rev-vdW-DF2 predicts that CH₂CHCCH₂/Ir(111) has a d_min(C–Ir), adsorbate C to surface Ir of 2.04 Å, an internal C-H bond length of the adsorbate of 1.10 Å and a maximum C-C bond length within the adsorbate of 1.49 Å.